DFT results

- MgHgS2 (R3m), under 2 GPa: PET-OMAD-S+D3(BJ) (machine-learned potential) volume per atom 22 A^3/atom
- CaMg2N2O8 (P-3): r2SCAN+rVV10 E_f -1.4 eV/atom